DFT results

[r2SCAN+D4] LiC12 (P6/mmm), sheet, 2 layers: density of states within about 0.2 eV of the Fermi level = 0.131 states/eV per atom
[vdW-DF3-opt2] V-Pd-Au-Ni compound V₂PdAuNi₈ (#115): theoretical band gap = 0.0 eV